Calculated properties

When the (11-20) face of Cs3K2AuAs2 (space group No. 166) (14.9 Å thick layer) is calculated with HSE06, the electron affinity is 1.69 eV.
When the (1 0 0) face of Cd2STe (space group No. 31) (13.1 Å thick layer) is calculated with TASK, the electron affinity is 3.28 eV.
We ran PBEsol+D3(BJ) on the (100) surface of ZnP2 (space group Pna21) (13.8 Å film) and found that its electron affinity is 3.67 eV.
We ran LDA on the (010) surface of InGaN2 (space group Pmc21) (11.6 Å film) and found that its electron affinity is 4.46 eV.
We ran r²SCAN on the (110) surface of Rb2MgCdF6 (space group Fm-3m) (6.0 Å film) and found that its electron affinity is 3.59 eV.
We ran r²SCAN+rVV10+SOC on the (0 1 0) face of CaYCuTe3 (space group No. 11) (8.4 Å thick layer) and found that its electron affinity is 3.40 eV.
We ran HISS on the (0 1 0) face of Ga2Al2NP3 (space group No. 8) (5.5 Å thick layer) and found that its electron affinity is 4.46 eV.
When the (0 1 0) face of RbVCl6 (space group No. 12) (17.2 Å thick layer) is calculated with HSE06, the electron affinity is 6.13 eV.
We ran HISS on a 2D sheet of tungsten(IV) telluride (WTe2) (space group No. 187) (2-layer stack) and found that its electron affinity is 3.55 eV.
We ran LDA on the (0 1 0) face of Sc2S2Te (space group No. 71) (10.1 Å thick layer) and found that its electron affinity is 4.57 eV.
We ran TASK on the (1 1 0) face of NaCaP (space group No. 216) (19.0 Å thick layer) and found that its electron affinity is 1.02 eV.
We ran PBEsol on the (0 0 1) face of alpha-dirubidium telluride (space group No. 62) (10.9 Å thick layer) and found that its electron affinity is 1.53 eV. In the lab, Rb2Te (phase not stated) shows an electron affinity of 0.5 eV.